DFT results

At the SevenNet-l3i5 (machine-learned potential) level, ScNbMo2Fe2 (No. 44) shows a volume of 15.6 Å³ per atom.
At the MEAM (force field) level, MnCo (No. 221) (under biaxial strain of -3% in the (111) plane) shows a volume of 11.0 Å³ per atom.
According to SevenNet-0 (machine-learned potential), Na2AuCuO4 (No. 38) has a lowest optical phonon at the zone centre (negative if imaginary) of 89.23 cm⁻¹.
At the GGA-PBE level, 2H-SiC (P63mc) (started as wurtzite) shows an energy relative to the zinc blende structure of 5.58 meV/atom.
According to RPBE, CoZnTe2 (No. 164) (uniaxial [11-20] strain of +0.75%) has a density of states within about 0.2 eV of the Fermi level of 0.748 states/eV per atom, a mean Fermi velocity of 3.986 10⁵ m/s, an energy relative to the unstrained cell of 0.341 meV/atom and a uniaxial stress, positive in tension of 0.618 GPa.
At the GGA-PBEsol level, LiAg7 (No. 225) (fixed LiPd7 cell) shows a bulk modulus of 211 GPa.
According to EAM (force field), FeCoPtNi5 (P4/mmm) has an elastic constant C44 of 113.2 GPa.
According to r²SCAN, Hf4TiC5 (No. 71) (under biaxial strain of +0.8% in the (100) plane) has a lattice constant a of 3.229 Å, a lattice constant b of 4.622 Å, a lattice constant c of 16.32 Å, a density of 11.21 g/cm³, a mean distance to the nearest neighbour of 2.283 Å and a shortest distance from Hf to its first shell of neighbours of 2.276 Å.